DFT results

EtNH2 adsorbed on bare NiAl(110) (associative (non-dissociative) adsorption at 1.08 nm⁻²) was studied in rev-vdW-DF2 (remark: the same calculation in r2SCAN+rVV10 missed its lab check), where its adsorption energy (negative if bound) equals -1.11 eV.
An O atom (bonded to 3 In and 1 Ga; 3.67 Å from the defect) at interstitial H (charge -1; as H on metal; nearest metals Ga at 1.6 Å, In at 2.5 Å, In at 2.8 Å, In at 3.1 Å and Ga at 3.2 Å) in InGaZnO4 (amorphous) was studied in HSE06 on r2SCAN geometries (remark: such values missed their lab check; a learned potential made the glass; usually not the lowest form at this charge), where its ¹⁷O quadrupolar coupling constant C_Q equals 1.74 MHz.